DFT results

| Compound | Space group | System | Theory | Remark | Dipolar hyperfine constant T for ⁴⁷Ti (A∥ = a_iso + 2T) [MHz] |
|---|---|---|---|---|---|
| rutile (TiO2) | - | F dopant on an O site next to an Al dopant on a Ti site, charge -1, spin 1/2, about C1 symmetry, nucleus: Ti with 6 O at 1.98 to 2.04 Å, with the most spin | PBEsol on HSE06 geometries | hardly checked against measurements for such a metal; the orbital term is left out, and may be large | 6.43 |
| wurtzite AlN | P63mc | Hf on Al's site next to Ti on Al's site, charge 0, spin 1, about C1 symmetry, nucleus: Ti with 4 N at 1.99 to 2.11 Å, part of the defect and with the most spin | DD-PBE0 on HSE06 geometries | transition-metal guests' couplings missed their lab check; the orbital term is left out, and may be large | -7.54 |
| MgO | - | Ti dopant on a Mg site next to a Ga dopant on a Mg site, charge -1, spin 1, about C2v symmetry, nucleus: Ti with 6 O at 2.16 to 2.28 Å, part of the defect and with the most spin | DFT-HSE06 | transition-metal guests' couplings missed their lab check; the orbital term is left out, and may be large | -7.24 |